DFT results

SOGGA run on CuAgIn₂Se₄ (space group I-4) finished: volume per atom = 25.4 Å^3/atom
GGA-PBEsol run on Hf₂MoRu (space group P4/mmm) finished: volume per atom = 17.0 Å^3/atom
PET-OMat-S (machine-learned potential) run on CuGe4SSe4 (space group R3m) finished: lowest optical-branch frequency at the BZ center (negative for an imaginary mode) = 22.35 cm^-1
r²SCAN+SOC run on InGaAl2B2Sb6 (space group Cm) (remark: doubtful: it includes the strain energy of another functional's geometry) finished: ΔE_f = 0.14 eV per atom
rVV10 run on Sc₂CF₂ (space group R-3m) finished: theoretical band-gap energy = 0.96 eV
GGA-PBEsol run on GaAl4As2P3 (space group I-4m2) (remark: doubtful) finished: CBM effective mass = 0.35 mₑ
GGA-PBEsol run on Na₂HfAs₂ (space group P-3m1) finished: theoretical band-gap energy = 0.00 eV
HISS+SOC run on Nb4CN3 (space group Pm) finished: theoretical band-gap energy = 0.00 eV